amorphous InGaZnO₄, In atom (with a share of the trapped electrons; neighbours O at 2.08, 2.13 and 2.15 Å; nearest metal Ga at 2.66 Å; 4.68 Å from the defect) at interstitial H (charge -1; as a hydroxyl; nearest metals Zn at 2.4 Å, Zn at 2.4 Å, Zn at 2.5 Å, In at 2.7 Å and Ga at 2.8 Å) / r2SCAN (remark: such values missed their lab check, which had only other elements; a learned potential made the glass; metals trap two of the electrons, and in HSE06 such forms are almost never as stable as charge +1; includes a lasting rearrangement of the glass; the sign means little, as η is near 1) / indium-115 quadrupolar coupling C_Q 330 MHz / electric field gradient asymmetry parameter 0.97
amorphous indium-zinc oxide (2:1 In:Zn), In atom (bonded to 6 O at 2.12 to 2.41 Å), quenched, defect-free, sample ID 1 / r2SCAN with semicore states (remark: such values missed their lab check, which had only other elements; a learned potential made the glass) / indium-115 quadrupolar coupling C_Q -208 MHz
amorphous In-Ga-Zn oxide (In:Ga:Zn = 10:1:1), In atom (bonded to 5 O and 1 H; to 6 O without the defect; 2.31 Å from the defect) at an O vacancy holding one H (charge +1; as H on metal; the missing O was bonded to 4 In; nearest metals In at 2.2 Å, In at 2.2 Å, In at 2.3 Å, In at 2.3 Å and In at 3.4 Å) / r2SCAN (remark: such values missed their lab check, which had only other elements; a learned potential made the glass) / indium-115 quadrupolar coupling C_Q 149 MHz / electric field gradient asymmetry parameter 0.54
amorphous In-Ga-Zn oxide (In:Ga:Zn = 4:1:1), In atom (bonded to 6 O; 3.15 Å from the defect) at interstitial H (charge +1; as a hydroxyl; nearest metals In at 2.5 Å, In at 2.6 Å, In at 2.8 Å, Ga at 3.1 Å and In at 3.1 Å) / HSE06 on r2SCAN geometries (remark: such values missed their lab check, which had only other elements; a learned potential made the glass) / indium-115 quadrupolar coupling C_Q -269 MHz
a-In–Ga–Zn–O with cation ratio In:Ga:Zn = 3:1:1, In atom (bonded to 6 O; 3.46 Å from the defect) at an O vacancy (charge 0; the missing O was bonded to 1 In and 2 Ga; nearest metals Ga at 1.6 Å, In at 1.7 Å, Ga at 2.4 Å, Zn at 2.6 Å and In at 3.4 Å) / r2SCAN (remark: such values missed their lab check, which had only other elements; a learned potential made the glass) / indium-115 quadrupolar coupling C_Q -214 MHz / electric field gradient asymmetry parameter 0.35
amorphous indium-gallium oxide (1:1 In:Ga), In atom (bonded to 5 O; 3.50 Å from the defect) at an O vacancy holding one H (charge +1; as H on metal; the missing O was bonded to 1 In and 3 Ga; nearest metals Ga at 1.8 Å, In at 2.0 Å, Ga at 2.5 Å, Ga at 2.7 Å and Ga at 3.0 Å) / HSE06 on r2SCAN geometries (remark: such values missed their lab check, which had only other elements; a learned potential made the glass) / indium-115 quadrupolar coupling C_Q -349 MHz
amorphous In-Ga-Zn oxide (In:Ga:Zn = 1:3:6), In atom (bonded to 5 O and 1 H; to 6 O without the defect; 1.84 Å from the defect) at interstitial H (charge -1; as H on metal; nearest metals Zn at 1.7 Å, In at 1.8 Å, In at 2.7 Å, Zn at 3.3 Å and In at 3.4 Å) / HSE06 on r2SCAN geometries (remark: such values missed their lab check, which had only other elements; a learned potential made the glass; usually not the lowest form at this charge; the sign means little, as η is near 1) / indium-115 quadrupolar coupling C_Q 276 MHz
amorphous In2O3, In atom (bonded to 5 O at 2.09 to 2.16 Å), defect-free, quenched sample 4 / r2SCAN (remark: such values missed their lab check, which had only other elements; a learned potential made the glass) / indium-115 quadrupolar coupling C_Q 227 MHz / electric field gradient asymmetry parameter 0.53
a-In–Ga–Zn–O with cation ratio In:Ga:Zn = 2:1:3, In atom (bonded to 7 O; to 6 O without the defect; 3.96 Å from the defect) at interstitial H (charge -1; as a hydroxyl; nearest metals Zn at 2.4 Å, Ga at 2.5 Å, In at 2.7 Å, In at 2.7 Å and In at 2.7 Å) / HSE06 on r2SCAN geometries (remark: such values missed their lab check, which had only other elements; a learned potential made the glass; metals trap two of the electrons, and in HSE06 such forms are almost never as stable as charge +1; includes a lasting rearrangement of the glass) / indium-115 quadrupolar coupling C_Q -262 MHz
amorphous In-Ga-Zn oxide (In:Ga:Zn = 2:1:1), In atom (bonded to 5 O at 2.11 to 2.27 Å), defect-free, quenched sample 5 / r2SCAN with semicore states (remark: such values missed their lab check, which had only other elements; a learned potential made the glass) / indium-115 quadrupolar coupling C_Q 272 MHz
a-In–Ga–Zn–O with cation ratio In:Ga:Zn = 1:1:4, In atom (bonded to 5 O at 2.10 to 2.27 Å), quenched, defect-free, sample ID 3 / LAK on r2SCAN geometries (remark: such values missed their lab check, which had only other elements; a learned potential made the glass) / indium-115 quadrupolar coupling C_Q -104 MHz
a-In–Ga–Zn–O with cation ratio In:Ga:Zn = 3:1:2, In atom (bonded to 5 O; to 6 O without the defect; 2.26 Å from the defect) at an O vacancy holding one H (charge -1; as H on metal; the missing O was bonded to 2 In and 1 Ga; nearest metals In at 2.0 Å, In at 2.3 Å, Ga at 2.4 Å, Ga at 3.0 Å and Zn at 3.5 Å) / r2SCAN (remark: such values missed their lab check, which had only other elements; a learned potential made the glass; metals trap two of the electrons, and in HSE06 such forms are almost never as stable as charge +1) / indium-115 quadrupolar coupling C_Q 319 MHz / electric field gradient asymmetry parameter 0.26
amorphous indium-zinc oxide (5:1 In:Zn), In atom (with a share of the trapped electrons; neighbours O at 2.14, 2.16, 2.20 and 2.34 Å; nearest metal In at 3.08 Å; 3.84 Å from the defect) at interstitial H (charge -1; as a hydroxyl; nearest metals In at 2.7 Å, In at 2.8 Å, In at 2.8 Å, In at 2.8 Å and In at 2.9 Å) / LAK on r2SCAN geometries (remark: such values missed their lab check, which had only other elements; a learned potential made the glass; metals trap two of the electrons, and in HSE06 such forms are almost never as stable as charge +1; includes a lasting rearrangement of the glass) / indium-115 quadrupolar coupling C_Q 161 MHz / electric field gradient asymmetry parameter 0.41
a-In–Ga–Zn–O with cation ratio In:Ga:Zn = 4:2:3, In atom (bonded to 5 O; 3.35 Å from the defect) at an O vacancy holding one H (charge -1; as H on metal; the missing O was bonded to 3 In; nearest metals In at 1.4 Å, In at 2.1 Å, In at 2.3 Å, Zn at 2.9 Å and Zn at 3.3 Å) / LAK on r2SCAN geometries (remark: such values missed their lab check, which had only other elements; a learned potential made the glass; it may ionize in a larger cell; metals trap two of the electrons, and in HSE06 such forms are almost never as stable as charge +1) / indium-115 quadrupolar coupling C_Q 127 MHz
a-In–Ga–Zn–O with cation ratio In:Ga:Zn = 5:1:6, In atom (bonded to 6 O; to 5 O without the defect; 2.94 Å from the defect) at an O vacancy holding two H (charge +2; as one H on metal and a hydroxyl; the missing O was bonded to 3 In; nearest metals In at 2.0 Å, In at 2.3 Å, In at 2.6 Å, In at 2.9 Å and In at 3.3 Å) / HSE06 on r2SCAN geometries (remark: such values missed their lab check, which had only other elements; a learned potential made the glass) / indium-115 quadrupolar coupling C_Q -209 MHz